DFT results

Compound & Case & Functional & Remark & Result \\
\hline
amorphous GaZnO_x (Ga/Zn = 1/2) & O atom (bonded to 3 Zn; 3.18 Å from the defect) at an O vacancy with one H 2.4 Å away (charge -1; as H on metal; the missing O was bonded to 1 Ga and 3 Zn; the metals nearest to the vacant site are Zn at 1.6 Å, Ga at 1.8 Å, Zn at 2.0 Å, Zn at 2.5 Å and Zn at 3.5 Å) & r²SCAN & not checked against measurements; a learned potential made the glass; metals trap two of the electrons, and in HSE06 such forms are almost never as stable as charge +1; without the cell's charged background, about 0.2 eV higher per unit of positive charge; with the core hole its sign may differ & O 1s binding energy shift in the initial-state approximation, relative to the O mean in the pristine film -0.43 eV; initial-state chemical shift of the O 1s XPS binding energy from the same atom's defect-free value -0.17 eV \\
amorphous InZnO_x (In/Zn = 1/1) & O atom (neighbours Zn at 1.92 Å (which has 4 O), Zn at 2.01 Å (4 O), In at 2.22 Å (5 O), In at 2.27 Å (6 O)), defect-free, quenched sample 7 & r²SCAN & not checked against measurements; a learned potential made the glass & O 1s binding energy shift in the initial-state approximation, relative to the O mean in the pristine film -0.22 eV \\
a-In–Ga–Zn–O with cation ratio In:Ga:Zn = 3:2:1 & O atom (bonded to 2 In and 2 Zn; 3.31 Å from the defect) at an O vacancy (charge 0; the missing O was bonded to 1 In and 2 Ga; nearest metals Ga at 1.5 Å, In at 1.9 Å, Ga at 2.2 Å, Ga at 3.4 Å and Ga at 3.5 Å) & r²SCAN & not checked against measurements; a learned potential made the glass; with the core hole its sign may differ & O 1s binding energy shift in the initial-state approximation, relative to the O mean in the pristine film -0.06 eV; initial-state chemical shift of the O 1s XPS binding energy from the same atom's defect-free value -0.06 eV \\
amorphous GaZnO_x (Ga/Zn = 2/1) & O atom (bonded to 3 Ga; 2.65 Å from the defect) at an O vacancy holding two H (charge +2; as one H on metal and a hydroxyl; the missing O was bonded to 2 Ga and 1 Zn; nearest metals Zn at 1.7 Å, Ga at 1.8 Å, Ga at 3.1 Å, Ga at 3.3 Å and Ga at 3.3 Å) & r²SCAN & not checked against measurements; a learned potential made the glass; includes a lasting rearrangement of the glass; without the cell's charged background, about 0.2 eV higher per unit of positive charge; with the core hole its sign may differ & O 1s binding energy shift in the initial-state approximation, relative to the O mean in the pristine film 0.36 eV; initial-state chemical shift of the O 1s XPS binding energy from the same atom's defect-free value 0.01 eV \\
a-In–Ga–Zn–O with cation ratio In:Ga:Zn = 10:1:1 & O atom (bonded to 3 In and 1 Ga; 2.79 Å from the defect) at an O vacancy with one H 2.6 Å away (charge -1; as H on metal; the missing O was bonded to 3 In; the metals nearest to the vacant site are In at 1.9 Å, In at 2.2 Å, In at 2.3 Å, In at 2.9 Å and Zn at 3.2 Å) & r²SCAN & not checked against measurements; a learned potential made the glass; it may ionize in a larger cell; metals trap two of the electrons, and in HSE06 such forms are almost never as stable as charge +1; without the cell's charged background, about 0.2 eV higher per unit of positive charge; with the core hole its sign may differ & O 1s binding energy shift in the initial-state approximation, relative to the O mean in the pristine film -0.06 eV; initial-state chemical shift of the O 1s XPS binding energy from the same atom's defect-free value -0.23 eV \\
amorphous InGaZnO$_{4}$ & O atom (bonded to 1 In, 1 Ga and 1 Zn; 2.48 Å from the defect) at interstitial H (charge -1; as H on metal; nearest metals In at 1.8 Å, In at 2.2 Å, Zn at 2.4 Å, Ga at 3.1 Å and Ga at 3.3 Å) & r²SCAN & not checked against measurements; a learned potential made the glass; usually not the lowest form at this charge; includes a lasting rearrangement of the glass; without the cell's charged background, about 0.2 eV higher per unit of positive charge; with the core hole its sign may differ & O 1s binding energy shift in the initial-state approximation, relative to the O mean in the pristine film -0.21 eV; initial-state chemical shift of the O 1s XPS binding energy from the same atom's defect-free value -0.07 eV \\
amorphous GaZnO_x (Ga/Zn = 1/1) & O atom (bonded to 2 Ga and 1 Zn; 3.42 Å from the defect) at an O vacancy (charge 0; the missing O was bonded to 2 Ga and 1 Zn; nearest metals Ga at 1.5 Å, Ga at 1.7 Å, Zn at 2.5 Å, Ga at 3.5 Å and Ga at 3.8 Å) & r²SCAN & not checked against measurements; a learned potential made the glass; with the core hole its sign may differ & O 1s binding energy shift in the initial-state approximation, relative to the O mean in the pristine film 0.06 eV; initial-state chemical shift of the O 1s XPS binding energy from the same atom's defect-free value 0.11 eV \\
amorphous Ga-Zn oxide (Ga:Zn = 1:5) & O atom (bonded to 3 Zn; to 4 Zn without the defect; 3.64 Å from the defect) at interstitial H (charge -1; as a hydroxyl; nearest metals Zn at 2.5 Å, Zn at 2.5 Å, Zn at 2.6 Å, Zn at 2.6 Å and Zn at 2.9 Å) & r²SCAN & not checked against measurements; a learned potential made the glass; it may ionize in a larger cell; metals trap two of the electrons, and in HSE06 such forms are almost never as stable as charge +1; includes a lasting rearrangement of the glass; without the cell's charged background, about 0.2 eV higher per unit of positive charge; with the core hole its sign may differ & O 1s binding energy shift in the initial-state approximation, relative to the O mean in the pristine film -0.37 eV; initial-state chemical shift of the O 1s XPS binding energy from the same atom's defect-free value -0.66 eV \\
amorphous In-Ga-Zn oxide (In:Ga:Zn = 5:1:6) & O atom (bonded to 1 In and 3 Zn; 3.01 Å from the defect) at interstitial H (charge -1; as H on metal; nearest metals Zn at 1.7 Å, In at 1.9 Å, Zn at 2.2 Å, Zn at 3.3 Å and Zn at 3.3 Å) & r²SCAN & not checked against measurements; a learned potential made the glass; usually not the lowest form at this charge; without the cell's charged background, about 0.2 eV higher per unit of positive charge; with the core hole its sign may differ & O 1s binding energy shift in the initial-state approximation, relative to the O mean in the pristine film -0.01 eV; initial-state chemical shift of the O 1s XPS binding energy from the same atom's defect-free value -0.13 eV \\
amorphous InGaO_x (In/Ga = 2/1) & O atom (neighbours Ga at 1.86 Å (which has 4 O), Ga at 1.89 Å (6 O), In at 2.17 Å (6 O)), defect-free, quenched sample 8 & r²SCAN & not checked against measurements; a learned potential made the glass & O 1s binding energy shift in the initial-state approximation, relative to the O mean in the pristine film 0.06 eV \\
amorphous InZnO_x (In/Zn = 2/1) & O atom (bonded to 3 In and 1 Zn; 2.99 Å from the defect) at interstitial H (charge -1; as H on metal; nearest metals Zn at 1.7 Å, In at 2.1 Å, In at 3.0 Å, Zn at 3.3 Å and In at 3.9 Å) & r²SCAN & not checked against measurements; a learned potential made the glass; usually not the lowest form at this charge; without the cell's charged background, about 0.2 eV higher per unit of positive charge; with the core hole its sign may differ & O 1s binding energy shift in the initial-state approximation, relative to the O mean in the pristine film 0.20 eV; initial-state chemical shift of the O 1s XPS binding energy from the same atom's defect-free value -0.04 eV \\
amorphous In-Ga-Zn oxide (In:Ga:Zn = 2:3:1) & O atom (bonded to 1 In and 2 Ga; to 2 In and 2 Ga without the defect; 3.28 Å from the defect) at an O vacancy holding one H (charge +1; as H on metal; the missing O was bonded to 1 In, 1 Ga and 2 Zn; nearest metals Zn at 1.9 Å, Zn at 2.0 Å, Ga at 2.1 Å, In at 2.4 Å and In at 3.3 Å) & r²SCAN & not checked against measurements; a learned potential made the glass; without the cell's charged background, about 0.2 eV higher per unit of positive charge; with the core hole its sign may differ & O 1s binding energy shift in the initial-state approximation, relative to the O mean in the pristine film 0.65 eV; initial-state chemical shift of the O 1s XPS binding energy from the same atom's defect-free value -0.13 eV \\
amorphous In$_{2}$O$_{3}$ & O atom (bonded to 4 In; 3.22 Å from the defect) at an O vacancy (charge +2; the missing O was bonded to 3 In; nearest metals In at 2.0 Å, In at 2.1 Å, In at 2.2 Å, In at 3.4 Å and In at 3.6 Å) & r²SCAN & not checked against measurements; a learned potential made the glass; without the cell's charged background, about 0.2 eV higher per unit of positive charge; with the core hole its sign may differ & O 1s binding energy shift in the initial-state approximation, relative to the O mean in the pristine film 0.10 eV; initial-state chemical shift of the O 1s XPS binding energy from the same atom's defect-free value 0.04 eV \\
amorphous In-Zn oxide (In:Zn = 1:5) & O atom (bonded to 4 Zn; 3.27 Å from the defect) at interstitial H (charge -1; as a hydroxyl; nearest metals Zn at 2.4 Å, Zn at 2.5 Å, Zn at 2.7 Å, Zn at 2.8 Å and In at 2.8 Å) & r²SCAN & not checked against measurements; a learned potential made the glass; it may ionize in a larger cell; metals trap two of the electrons, and in HSE06 such forms are almost never as stable as charge +1; includes a lasting rearrangement of the glass; without the cell's charged background, about 0.2 eV higher per unit of positive charge; with the core hole its sign may differ & O 1s binding energy shift in the initial-state approximation, relative to the O mean in the pristine film 0.69 eV; initial-state chemical shift of the O 1s XPS binding energy from the same atom's defect-free value 0.15 eV \\
a-In–Ga–Zn–O with cation ratio In:Ga:Zn = 1:1:2 & O atom (bonded to 2 In and 2 Zn; 3.26 Å from the defect) at interstitial H (charge +1; as a hydroxyl; nearest metals Zn at 2.5 Å, Zn at 2.5 Å, In at 2.7 Å, In at 2.7 Å and In at 2.7 Å) & r²SCAN & not checked against measurements; a learned potential made the glass; includes a lasting rearrangement of the glass; without the cell's charged background, about 0.2 eV higher per unit of positive charge; with the core hole its sign may differ & O 1s binding energy shift in the initial-state approximation, relative to the O mean in the pristine film -0.25 eV; initial-state chemical shift of the O 1s XPS binding energy from the same atom's defect-free value 0.06 eV \\
a-In–Ga–Zn–O with cation ratio In:Ga:Zn = 1:4:1 & O atom (bonded to 1 In and 3 Ga; to 3 Ga without the defect; 3.89 Å from the defect) at an O vacancy (charge +2; the missing O was bonded to 1 In, 1 Ga and 1 Zn; nearest metals Ga at 2.0 Å, Zn at 2.3 Å, In at 2.8 Å, Ga at 3.1 Å and Zn at 3.1 Å) & r²SCAN & not checked against measurements; a learned potential made the glass; includes a lasting rearrangement of the glass; without the cell's charged background, about 0.2 eV higher per unit of positive charge; with the core hole its sign may differ & O 1s binding energy shift in the initial-state approximation, relative to the O mean in the pristine film 0.07 eV; initial-state chemical shift of the O 1s XPS binding energy from the same atom's defect-free value 0.10 eV \\